Computed values

Crystal; Case; Functional; Remark; Result
Si–O bond-breaking step in the wet etching of SiO2 (modeled by the Si(OSiH3)3-OH cluster) by aqueous HF with H3PO4; associative mechanism, 3 additional explicit waters, preformed etchant complex at 1 mol/L; PBE0-D3(BJ)/SMD//B3LYP-D4; this method missed its lab check; ΔG(INT1, adduct) at 25 °C relative to separated reactants 42.7 kJ/mol
Si-Si scission by OH⁻(aq) (Si model cluster: SiH(SiH3)2-SiH3); plus 3 explicit H2O, etchant conc. 1 M, proceeding associatively; ωB97M-V/C-PCM//B3LYP-D4; this method missed its lab check; "ΔG(INT1, adduct) at 25 °C relative to separated reactants 30.1 kJ/mol; free energy of the Si–Si cleavage transition state TS2 at 25 °C relative to the reactants at infinite separation 48.9 kJ/mol"